Computed values

Al$_{5}$Cu$_{4}$Ni (101) surface in P4/mmm, 5.8 Å film | HSE06 | calculated band gap: 0.00 eV
Au$_{2}$V$_{3}$ in I4/mmm | HISS | calculated band gap: 0.00 eV